| crystal | symmetry | system | method | remark | result |
|---|---|---|---|---|---|
| orthorhombic ScRh4Ga3 | Pmmm, orthorhombic | neutral Sc-on-Rh antisite (ScRh) (next to 6 Ga, 6 Rh and 2 Sc), cell size N_atoms = 32 | mBEEF | - | N(E) within ~0.4 eV of E_F 0.351 states/eV per atom |
| trigonal Mn2Fe3Co | P3m1, trigonal | Ni atom occupying a Co lattice site (NiCo), on 1 of 6 sublattice sites | HISS | - | N(E) within ~0.4 eV of E_F 0.136 states/eV per atom; DOS spin polarization near E_F 19.33 %; total spin moment per cell 103 Bohr magnetons; largest local spin magnetic moment μ_spin 3.719 Bohr magnetons |
| tetragonal ThCo9Si2 | I41/amd, tetragonal | neutral vacant Co site (VCo) (10-fold site), cell size N_atoms = 24 | DFT (PBEsol) | - | N(E) within ~0.4 eV of E_F 1.257 states/eV per atom; DOS spin polarization near E_F -37.86 %; total spin moment per cell 14.55 Bohr magnetons; largest local spin magnetic moment μ_spin 1.207 Bohr magnetons |
| trigonal TiPdTe4 | P-3m1, trigonal | Pt atom occupying a Pd lattice site (PtPd), on 1 of 4 sublattice sites | rVV10 | - | N(E) within ~0.4 eV of E_F 0.674 states/eV per atom |
| trigonal NbGe2 | P3212, trigonal | Mo atom occupying a Nb lattice site (MoNb), on 1 of 9 sublattice sites | HSE06 hybrid DFT | - | N(E) within ~0.4 eV of E_F 0.275 states/eV per atom |
| orthorhombic ZrCoGe | Pnma, orthorhombic | - | DFT-LDA | - | N(E) within ~0.4 eV of E_F 0.732 states/eV per atom |
| monoclinic Ca4Cu | Cc, monoclinic | Li atom occupying a Cu lattice site (LiCu), on 1 of 6 sublattice sites | DFT (PBEsol) | - | N(E) within ~0.4 eV of E_F 0.985 states/eV per atom |
| A15 Nb3Ge | - | - | mBEEF | - | N(E) within ~0.4 eV of E_F 1.044 states/eV per atom |
| tetragonal Nb5S2 | I4/mmm, tetragonal | neutral O in an interstitial position (O_i), cell size N_atoms = 35 | BEEF-vdW | - | N(E) within ~0.4 eV of E_F 0.676 states/eV per atom |
| tetragonal UFe5Si3 | P4/mmm, tetragonal | In atom occupying a Si lattice site (InSi) (8-fold site), on 1 of 12 sublattice sites | r2SCAN meta-GGA | doubtful | N(E) within ~0.4 eV of E_F 0.738 states/eV per atom; DOS spin polarization near E_F -22.78 %; total spin moment per cell 18.83 Bohr magnetons; largest local spin magnetic moment μ_spin 2.644 Bohr magnetons |
| Mg3Ga | Pmmn | Hg substituting for Ga, 1 in 8 | HSE06 hybrid DFT | - | N(E) within ~0.4 eV of E_F 0.332 states/eV per atom |
| tetragonal CaYRh2 | P4/mmm, tetragonal | neutral vacant Rh site (VRh), cell size N_atoms = 32 | DFT (PBEsol) | - | N(E) within ~0.4 eV of E_F 0.430 states/eV per atom |